1. amorphous InGaZnO4 with a low mass density of 5.24 g cm⁻³, In atom (with a share of the trapped electrons; neighbours O at 2.07, 2.11 and 2.12 Å; nearest metal In at 2.77 Å; 1.46 Å from the defect) at an O vacancy (charge 0; the missing O was bonded to 3 In and 1 Zn; nearest metals In at 1.5 Å, In at 2.0 Å, Zn at 2.8 Å, In at 2.8 Å and In at 3.3 Å): r²SCAN (remark: a learned potential made the glass) increase in s-electron count within the atomic sphere relative to the same atom without the defect 0.13